Formula  Symmetry  Case  Theory  Remark  Result
reaction of Ta(CH$_{3}$)(NH$_{2}$)$_{2}$Cl$_{2}$ with NH$_{3}$ to form Ta(NH$_{2}$)$_{3}$Cl$_{2}$ and CH$_{4}$ in the gas phase  -  -  PW6B95-D3(BJ)//ωB97X-D3(BJ)  the same calculation in ωB97M-V missed its lab check on activation energies  ΔH‡(298 K) relative to separated reactants on the singlet surface 38.0 kJ mol⁻¹
O_i defect in amorphous In-Ga oxide, cation ratio In:Ga = 1:5  -  site where the 0 charge state forms a peroxide anion, each O coordinated to two Ga, at 1.97 and 2.01 Å for one O and 1.92 and 2.02 Å for the other  DD-PBE0  a learned potential made the glass; not checked against measurements, and a related check on crystals missed; a single hole may be bound too weakly; one site in one model; includes a lasting rearrangement of the glass; a lower form of another sort isn't counted  E$_{c}$ − ε(−1/−2) 2.95 eV; ε(−1/−2) − E$_{v}$ 1.27 eV
reaction Pt(CH3)2(CO)2* → Pt(CH3)(CO)2* + CH3* on Si-terminated PtSi(011) (axes b < a < c) precovered with 5.7 I per nm²  -  surface cell area 1.58 nm²  optB88-vdW//rev-vdW-DF2  the same calculation in rev-vdW-DF2 missed its lab check on clean surfaces' barriers; the surface itself rearranges; the layer rearranges into a higher form than its reference, and a lower one may exist; it binds differently on the clean surface  transition-state destabilization relative to the clean surface, both energies referenced to the gas (positive = less stable) 2.29 eV
amorphous Ga-Zn mixed oxide with a molar Ga-to-Zn ratio of 2:1  -  O atom (neighbours Ga at 1.86 Å (which has 5 O), Ga at 1.90 Å (5 O), Zn at 2.00 Å (5 O)), defect-free, melt-quenched sample 1, broadened by 1 eV, energy scale aligned to the experimental peak of ZnO  r2SCAN with a full core hole  not checked against measurements; a learned potential made the glass  O K-edge absorption cross section at the 1st of 2 peaks 1.24 Mb; O K-edge XAS peak cross-section (peak 2 of 2) 0.89 Mb
non-crystalline In–Ga–Zn oxide with [In]:[Ga]:[Zn] = 3:2:1  -  O atom (bonded to 3 In and 1 Zn; 2.55 Å from the defect) at an O vacancy holding two H (charge 0; as two H on metals; the missing O was bonded to 2 In and 1 Ga; nearest metals Ga at 2.0 Å, In at 2.0 Å, In at 2.2 Å, Ga at 3.2 Å and Ga at 3.4 Å)  r²SCAN  such values missed their lab check; a learned potential made the glass; the sign means little, as η is near 1  ¹⁷O quadrupolar coupling constant C_Q 1.37 MHz; quadrupolar asymmetry parameter η$_{Q}$ 0.93
β-Si$_{3}$N$_{4}$(0001) with NH$_{2}$ and NH coverages of 6.0 and 6.0 nm⁻²  -  band of the antisymmetric N-H stretch of NH2 bonded to Hf (one mode per cell) at the reacting site before the step N-Hf(NH2)(NMe2)2* + NH3 → N-Hf(NH2)2(NMe2)* + HNMe2 (earlier: Hf(NMe2)4 binds at N-H and loses NMe2 as HNMe2, then NH3 replaces the grafted group's NMe2 with NH2, releasing HNMe2), cell area 1.5 nm²  rev-vdW-DF2  such values missed their lab check in r2SCAN+rVV10  ω$_{harm}$ 3450 cm^-1
single-layer SnS-type SiGeS$_{2}$ with upper Si/S and lower Ge/S atoms  -  with no polar displacement, on its own relaxed lattice  LDA  not checked against measurements; the gap closes away from the polar form, so it's sensitive to the k-mesh  energy referenced to the polar state 93.46 meV per 4-atom cell
hydroxylated monoclinic HfO2(001), with 7.6 bridging OH per nm²  -  surface O atom (bonded to H and 2 Hf; accepting an H bond from O, donating an H bond to O; 0.2 Å below the adsorbate-free surface's top heavy atom) beside reacted HCOOH (split into CHO2 (on Hf) and H (on O)), coverage 0.95 per nm²  PBEsol ΔSCF on r2SCAN+rVV10 geometries  its lab check passed, but had no case like this; other products may be lower  O 1s binding energy (referenced to the vacuum level of the adsorbate-free surface, calibrated to one measured line) 536.53 eV; binding energy offset of the oxygen 1s photoemission peak from the substrate's own peak 1.13 eV
near-interface Al_Si in SiO$_{2}$/4H-SiC (polar faces)  -  1.3 Å into the amorphous SiO2 from interface 2, the C face, (000-1), of 4H-SiC against SiO2, at a site bonded to 1 C + 3 O  HSE06  one site in one model; this method missed its lab check  Fermi level above the amorphous SiO$_{2}$ VBM at which charge states 0 and -1 have equal formation energy 2.65 eV; separation between the amorphous SiO$_{2}$ conduction-band edge and the 0/-1 trap level, E$_{C}$ − E$_{t}$ 4.82 eV
initially clean Mo(100) surface with F at a coverage of 10.1 × 10¹⁴ cm⁻²  -  recoil ejection of F from the surface, outermost F atom with 2 F-Mo bonds to the surface, recoil along the outward surface normal, 0.79 nm² cell, 0 K  r²SCAN  this method missed its lab check on differences between elements' cohesive energies  rigid dissociation energy for loss of neutral F (no atoms relaxed) 5.46 eV
the aqueous cleavage of the Si-Si bond of SiH(SiH3)2-SiH3 (a cluster model of silicon) by OH⁻  -  6 further explicit waters, etchant at 1 mol/L, associative path  PBE0-D3(BJ)/SMD//B3LYP-D4  this method missed its lab check  overall free-energy barrier ΔG‡ (25 °C, largest climb from the reactants or any earlier minimum) 64.3 kJ mol⁻¹; base-10 logarithm of the per-bond Eyring rate in s⁻¹ at 25 °C and an etchant concentration of 1 mol L⁻¹ 1.5
bare 2×1-reconstructed diamond(100), dimers symmetric, following chlorine adsorption to 7.9 × 10¹⁴ cm⁻²  -  reaction 1/2 Cl2(g) → Cl(surface), 1.01 nm² surface cell  RPBE//r2SCAN+rVV10  r2SCAN+rVV10 missed its lab check on metals; r2SCAN+rVV10's magnetism here may be an artefact  mean energy change of the reaction on going from zero to this coverage -1.52 eV; mean reaction energy between 4.0 nm⁻² and this coverage -1.36 eV
non-crystalline In–Ga–Zn oxide with [In]:[Ga]:[Zn] = 1:2:1  -  Zn atom (bonded to 4 O; 3.41 Å from the defect) at an O vacancy holding two H (charge 0; as two H on metals; the missing O was bonded to 2 In, 1 Ga and 1 Zn; nearest metals Zn at 2.1 Å, In at 2.2 Å, Ga at 2.3 Å, In at 2.4 Å and In at 3.3 Å)  r²SCAN  not checked against measurements; a learned potential made the glass; with the core hole its sign may differ  initial-state chemical shift of the Zn 1s binding energy from its mean in the defect-free film 0.34 eV; ΔE$_{B}$(Zn 1s, initial state) with respect to the same site in the defect-free cell -0.08 eV
polar Pca2₁ phase of HfO$_{2}$ with 3.12 cat.% Be and compensating vacancies on 1.56% of O sites  -  biaxially strained (0%) (001) film, single Hf$_{31}$BeO$_{63}$ SQS, coherent polarization reversal by exchange of the polar and nonpolar spacer layers  LDA  not checked against measurements  ferroelectric switching energy barrier 53.3 meV per formula unit; end-point energy difference of the switching path (final minus initial) at fixed dopant arrangement -3.1 meV per formula unit; P$_{s}$ along c (ΔP/2) 50.1 μC cm⁻²
the reaction Al(CH3)3* → Al(CH3)2* + CH3* on Al-terminated Al3Ta(110) precovered with 5.7 I per nm²  -  1.4 nm² cell  r2SCAN+rVV10//rev-vdW-DF2  the same calculation in rev-vdW-DF2 missed its lab check on clean surfaces' barriers; the layer rearranges into a higher form than its reference, and a lower one may exist; it may split as it lands; only an estimate, as no saddle converged  activation barrier relative to the adsorbed reactant 0.48 eV
amorphous In-Zn mixed oxide with a molar In-to-Zn ratio of 1:5  -  O atom (of a hydroxyl; neighbours Zn at 2.06 Å (which has 4 O), Zn at 2.14 Å (5 O), Zn at 2.15 Å (4 O); H at 0.976 Å; 0.98 Å from the defect) at interstitial H (charge -1; as a hydroxyl; nearest metals Zn at 2.4 Å, Zn at 2.5 Å, Zn at 2.7 Å, Zn at 2.8 Å and In at 2.8 Å)  HSE06 on r2SCAN geometries  such values missed their lab check; a learned potential made the glass; it may ionize in a larger cell; metals trap two of the electrons, and in HSE06 such forms are almost never as stable as charge +1; includes a lasting rearrangement of the glass  ¹⁷O quadrupolar coupling constant C_Q -6.06 MHz; quadrupolar asymmetry parameter η$_{Q}$ 0.46
α-quartz SiO2  P3221  Ga on Si's site next to Mg on Si's site, in its lowest form at each charge  DD-r2SCAN  the pair may not be bound; the supercell may bias an open shell's anisotropy; not checked against measurements  lowest eigenvalue of the elastic dipole tensor in charge state -2, with the Fermi level at the VBM (positive for lattice expansion) 1.8 eV; middle of the three eigenvalues of the elastic dipole P, charge state q = -2, Fermi level pinned at the VBM, P > 0 for expansion 4.0 eV; elastic dipole tensor, max. principal value (q = -2, E$_{F}$ at VBM, > 0 for expansion) 10.2 eV
H-covered Ge(111) with one adatom bound to each topmost Ge  -  etch step (*Ge)SiBr3 + HBr(g) → *GeH + SiBr4(g) (HBr breaking the last Si-Ge back bond), 1.25 nm² surface cell  HSE06-D3(BJ)//r2SCAN+rVV10  its k-points omit Γ, so the gap may be too wide  theoretical electronic gap of the starting thin slab model, counting surface states 1.82 eV; highest occupied level of the slab relative to the vacuum level before reaction -5.17 eV; slab conduction band minimum (CBM) including surface states, relative to vacuum, before reaction -3.35 eV; theoretical band gap E$_{g}$ of the thin slab after reaction (surface states included, any gas-phase product removed) 1.82 eV; slab HOMO energy vs. vacuum after reaction, with any gas-phase product removed -4.87 eV; slab LUMO energy vs. vacuum after reaction, with any gas-phase product removed -3.06 eV
amorphous In-Zn oxide (In:Zn = 5:1)  -  O atom (bonded to 4 In at 2.13 to 2.23 Å) (the higher in coupling of 2 such), defect-free, quenched sample 3  r2SCAN with semicore states  such values missed their lab check; a learned potential made the glass  ¹⁷O quadrupolar coupling constant C_Q 2.22 MHz
C-doped InAlP$_{2}$ (P-4m2, 1.4×10²¹ cm⁻³, 12.5% of In sites substituted)  -  ordered alloy, periodic neutral dopants, undoped r2SCAN lattice parameters, site sym. m, w/o SOC  TASK on r2SCAN geometries  not checked against measurements; another form is close in energy, and other methods may prefer it  magnetic moment per dopant atom 1 μB; magnetic moment of the carbon atom 0.39 μB; spin moment on the atoms adjacent to C 0.02 μB
AlAs  F-43m  recoiling As atom, bonded to 4 Al, 144-atom cell at 0 K, kicked about 3° off [111], 68° from pointing at a bonded neighbour, on a line that passes 2.1 Å from the Al atom 4.2 Å ahead  r2SCAN molecular dynamics  not checked against measurements; the damage lies in a narrow window, as a stronger kick left none; from the kinematics of one head-on collision with a free atom  minimum incident Xe ion energy to transfer the threshold displacement energy (any surviving defect) 14.8 eV; electron beam energy threshold for any lasting displacement damage 349 keV
AbC AbC-stacked parallel MgBr$_{2}$-on-HfSe$_{2}$ heterobilayer  -  site letters run upward, cations lowercase and anions uppercase, layers constrained to equal in-plane lattice constants  HSE06 on r2SCAN+rVV10 geometries  not checked against measurements  VBM at Γ relative to the vacuum level above -6.087 eV; fraction of the VBM probability density in layer 1 from the bottom 100 %; fraction of the VBM probability density in layer 2 from the bottom 0.00 %; M-valley conduction band edge E$_{c}$ relative to the vacuum level on the upper side -4.707 eV; projected weight of the lowest-energy conduction band state on layer 1 from the bottom 100 %; projected weight of the lowest-energy conduction band state on layer 2 from the bottom 0.00 %
bare Cu(111) surface  -  surface Cu atom (bonded to 9 Cu, and to Si of the adsorbate; 0.1 Å below the adsorbate-free surface's top heavy atom; one of 2 alike) beside the adsorbed product of the step SiH2* → SiH* + H* (earlier: SiH4 dissociates at its bond to H, then the fragment gives H to the face), coverage 1.14 × 10¹⁴ cm⁻²  RPBE ΔSCF on r2SCAN+rVV10 geometries  its lab check passed, but had no case like this; the product may have lower forms  Cu 2p3/2 core-level binding energy relative to E$_{F}$ (calibrated against one experimental peak) 933.10 eV; binding energy offset of the copper 2p3/2 photoemission peak from the substrate's own peak 0.29 eV
bare Au(111)  -  ordered monolayer of the phosphonic acid C6H2F5O3P (R-PO(OH)2 → RPO3H* + ½ H2, R = pentafluorophenyl)  rev-vdW-DF2  not checked against measurements; without the herringbone reconstruction; a small difference, which magnifies errors  ΔE per added molecule (2.75 → 3.43 molecules/nm², ΔE < 0 favorable) -1.2 eV; ΔE per added molecule (3.43 → 3.92 molecules/nm², ΔE < 0 favorable) -1.2 eV
polar Pca2₁ phase of Hf$_{0.5}$Zr$_{0.5}$O$_{2}$ with 3.12 cat.% Ga and 3.12 cat.% P  -  zero stress, one Hf$_{15}$Zr$_{15}$GaPO$_{64}$ SQS supercell, coherent switching, oxygen moving across the cation planes, Pbcm pathway  r2SCAN+rVV10  this method missed its lab check; real films switch at far lower fields  theoretical intrinsic coercivity from the steepest slope of the polarization-reversal path, forward 32.9 MV/cm; intrinsic switching field from the maximum slope of the energy path, backward 32.4 MV/cm
uncovered (111) face of CoSi$_{2}$ with a terminal silicon–cobalt–silicon trilayer  -  surface Si atom (bonded to 3 Co and 2 Si, and to N of the adsorbate; 0.1 Å above the adsorbate-free surface's top heavy atom) beside intact adsorbed Al(NMe2)3, coverage 0.91 × 10¹⁴ cm⁻²  RPBE ΔSCF on r2SCAN+rVV10 geometries  its lab check passed, but had no case like this  Si 2p3/2 core-level binding energy relative to E$_{F}$ (calibrated against one experimental peak) 99.56 eV; binding energy offset of the silicon 2p3/2 photoemission peak from the substrate's own peak 0.06 eV
clean (110)-oriented GaAs surface  -  C atom (bonded to 3 H and Pt; C-Pt 2.06 Å; one of 2 alike) of intact adsorbed Pt(MeCp)Me3, coverage 0.74 × 10¹⁴ cm⁻²  HSE06 ΔSCF on r2SCAN+rVV10 geometries  not checked against measurements; partly dissociated, with a bond stretched by over 18%; a charge-transfer final state, so the main line may lie higher  core-level C 1s binding-energy shift (relative to C bonded to 3 H and Pt in gaseous Pt(MeCp)Me3) -0.86 eV
amorphous Ga-Zn mixed oxide with a molar Ga-to-Zn ratio of 5:1  -  O atom (bonded to 3 Ga; 3.32 Å from the defect) at an O vacancy (charge 0; the missing O was bonded to 2 Ga and 1 Zn; nearest metals Zn at 1.6 Å, Ga at 1.7 Å, Ga at 1.7 Å, Ga at 3.2 Å and Ga at 3.7 Å)  r²SCAN  such values missed their lab check; a learned potential made the glass  ¹⁷O quadrupolar coupling constant C_Q 4.78 MHz; quadrupolar asymmetry parameter η$_{Q}$ 0.54
Si$_{2}$H$_{6}$* on Si-terminated RhSi(011) (MnP prototype, b < a < c) at a preadsorbed Cl coverage of 8.8 nm⁻²  -  surface cell area 1.58 nm²  optB88-vdW//rev-vdW-DF2  the same calculation in rev-vdW-DF2 missed its lab check on clean surfaces; an adsorbed state may be short-lived; it binds differently on the clean surface  change in adsorption energy relative to the clean surface (positive = weaker binding) 0.31 eV
gaseous HfCl4(OMe2)  -  name: tetrachloro(dimethyl ether)hafnium  binary-encounter-Bethe (BEB) theory on G0W0 levels//ωB97X-D3(BJ)  not checked against measurements  σ$_{ion}$ (total, electron impact, 100 eV) 24.4 Å²; σ$_{ion}$ (total, electron impact, 200 eV) 19.2 Å²; σ$_{ion}$ (total, electron impact, 500 eV) 11.1 Å²; σ$_{ion}$ (total, electron impact, 1000 eV) 6.71 Å²
monoclinic InGaZnO$_{4}$  #10  pair made of a Zn-site vacancy and Al on the Ga site, cation-ordered structure, total magnetic moment 1 μB for q = +1 and 0 μB for q = 0  r2SCAN + one-dimensional multiphonon theory with HSE06 coupling  one charge is never the lowest (negative U); the spin is unsure; from an extrapolated curve; such values missed their lab check badly, and real capture can be far faster  direct multiphonon hole capture cross-section at 300 K, charge state 0 1.3e-15 cm²
amorphous In-Zn mixed oxide with a molar In-to-Zn ratio of 2:1  -  O atom (of a hydroxyl; neighbours In at 2.07 Å (which has 5 O), In at 2.15 Å (6 O); H at 0.989 Å; 0.99 Å from the defect) at interstitial H (charge +1; as a hydroxyl; nearest metals Zn at 2.4 Å, In at 2.6 Å, In at 2.7 Å, In at 2.7 Å and Zn at 3.0 Å), broadening = 1 eV, energy calibrated to expt. ZnO peak  LAK with a full core hole on r2SCAN geometries  such values missed their lab check; a learned potential made the glass; includes a lasting rearrangement of the glass  E$_{onset}$ (O K-edge, σ = 0.25 Mb) 533.76 eV; centre of gravity of the oxygen K-edge X-ray absorption spectrum over 528–548 eV 539.21 eV; O K-edge NEXAFS peak energy (sole peak) 538.1 eV